| Compound | Case | Method | Remark | Fermi contact term for ⁶⁹Ga [MHz] | ⁶⁹Ga anisotropic hyperfine parameter b (A∥ = a + 2b) [MHz] |
|---|---|---|---|---|---|
| α-GaN | Cd_Ga–As_N pair, charge 0, spin 1/2, about Cs symmetry, nucleus: Ga with 4 N at 1.93 to 1.95 Å, 4.93 Å from the atom with the most spin, mean of 2 alike | HSE06 | the isotropic part lacks core polarization | 14.0 | 2.34 |